Simulation summary

| formula | symmetry | case | functional | result |
|---|---|---|---|---|
| PSn | R-3m, no. 166 | - | BEEF-vdW | mean density of states in a window of roughly ±0.2 eV centred on E<sub>F</sub> 0.046 states/eV per atom |
| AlAuCuGa | Cmme, no. 67 | same cell size and shape as IrCuGaAl | r²SCAN+SOC | mean density of states in a window of roughly ±0.2 eV centred on E<sub>F</sub> 0.350 states/eV per atom |
| GaGeRhRu | F-43m, no. 216 | - | DFT-r2SCAN | mean density of states in a window of roughly ±0.2 eV centred on E<sub>F</sub> 0.244 states/eV per atom; mean carrier speed at the Fermi energy 3.773 10⁵ m/s; Drude ħω_p (rms average over x, y and z) 3.353 eV; bulk resistivity × MFP, directional mean 26.26 10⁻¹⁶ Ω m² |
| OTa | R-3m, no. 166 | - | WC | mean density of states in a window of roughly ±0.2 eV centred on E<sub>F</sub> 0.427 states/eV per atom; mean carrier speed at the Fermi energy 7.768 10⁵ m/s |